At the r2SCAN+rVV10 level, the reaction AsH3(g) → AsH2* + H* (dissociative adsorption; AsH2 goes to the Ga atom and H to the P atom) at two bonded surface atoms (bare Ga and bare P) on clean GaAs (110) facet (periodic surface cell, 1.35 nm²) shows a d(As-Ga) of the new bond, product of 2.54 Å and a d(H-P) of the new bond, product of 1.42 Å.